Cs2ZnSnTe4 (space group I-42m); r²SCAN; volume: 39.2 A^3/atom
ZnAu₈Hf₂ (space group Immm, orthorhombic); GGA-PBEsol; volume: 17.6 A^3/atom
Fe3Co2PtNi6 (space group Pm); GGA-PBEsol; volume: 11.0 A^3/atom
PdYAs (space group Pnma, orthorhombic); r²SCAN; volume: 19.2 A^3/atom